Computed values

α-aluminum oxide, Y–O complex (Y_{Al}–O_{i}), in its lowest form at each charge / DD-r2SCAN (remark: the supercell may bias an open shell's anisotropy; not checked against measurements) / slope of defect formation energy vs. (001) biaxial tensile strain, charge state +2, Fermi level at VBM -631 meV/% / dE_f/dε for uniaxial stress ∥ [100] (ε > 0 in tension, q = +2, EF = E_VBM, min. over orientations) -291 meV/% / maximum strain derivative of the defect formation energy over orientations, uniaxial tension along [100], charge state +2, Fermi level at the VBM -170 meV/%
diffusion of the pair of substitutional Ti and a vacancy on Ru sites along the Σ3 (112)[1-10] symmetric tilt grain boundary in CsCl-type RuAl / PBEsol (remark: not checked against measurements; the defect's lowest form includes an antisite, and might come apart; not relaxed in its magnetic state) / segregation energy referenced to the identical defect in bulk RuAl (negative values favor segregation) -0.91 eV
SiCl4 on Si-precovered (11.8 nm⁻²), Si-terminated TaSi2(10-12), 1.53 nm² cell / optB88-vdW//rev-vdW-DF2 (remark: the same calculation in rev-vdW-DF2 missed its lab check on clean surfaces) / adsorbate binding energy (negative = attractive) -0.61 eV / E_ads − E_ads(clean surface), positive if weaker -0.09 eV
ferroelectric orthorhombic hafnia, Al–N complex (Al_{Hf}–N_{O}), charge +3, at a 3-fold site of O, C1 symmetry / r2SCAN / ⟨d(N–O)⟩ over 2 O neighbors of the defect N 1.350 Å / ⟨d(Al–O)⟩ over 3 O neighbors of the defect Al 1.824 Å / net spin magnetic moment 1 μ_B
Ga2O3 in the amorphous state, Ga atom (bonded to 4 O; 3.59 Å from the defect) at an O vacancy holding two H (charge +2; as one H on metal and a hydroxyl; the missing O was bonded to 3 Ga; nearest metals Ga at 1.7 Å, Ga at 2.1 Å, Ga at 2.9 Å, Ga at 3.3 Å and Ga at 3.4 Å) / HSE06 on r2SCAN geometries (remark: such values missed their lab check; a learned potential made the glass) / gallium-71 quadrupolar coupling C_Q -12.5 MHz
dried non-crystalline SiO2 with strained, surface-exposed Si and free OH at an areal density of 1.4 nm⁻², Cl atom (bonded to Ta; one of 5 alike) of intact adsorbed TaCl5, coverage 0.69 per nm² / r2SCAN ΔSCF on r2SCAN+rVV10 geometries (remark: not checked against measurements; one small patch, and a learned potential made the glass; the surface is metastable, as it has a lower form; at best metastable, as a reacted form is lower; a bond of the surface opens) / Cl 2p3/2 CLS relative to gas-phase TaCl5 (Cl bonded to Ta, averaged over 5 atoms) -2.82 eV / initial-state contribution to the Cl 2p3/2 core-level shift relative to Cl bonded to Ta in gaseous TaCl5, a mean over 5 such atoms -2.09 eV / core-hole screening (final-state) term of the Cl 2p3/2 shift relative to Cl bonded to Ta in gaseous TaCl5, a 5-atom average -0.73 eV
cubic gallium(III) phosphide, Cd–Cd complex (Cd_{Ga}–Cd_{Ga}), in its lowest form at each charge / r2SCAN (remark: not checked against measurements) / lowest eigenvalue of the elastic dipole tensor in charge state -1, with the Fermi level at the VBM (positive for lattice expansion) 4.2 eV / P2 (principal elastic dipole components ordered P1 ≤ P2 ≤ P3, positive = expansive), q = -1, EF = E_VBM 12.0 eV / largest principal elastic dipole component, q = -1, Fermi level referenced to and set at the VBM (positive sign for lattice dilation) 12.6 eV
perovskite NaTaO3, (111) film at -2% biaxial strain, space group P21/c, pseudocubic axes a ≤ b ≤ c / PBEsol (remark: the same calculation in PBEsol on the r2SCAN+rVV10 structure missed its lab check) / aa component of the electronic dielectric tensor 5.26 / ε^∞_bb 5.25 / high-frequency dielectric constant along c 5.25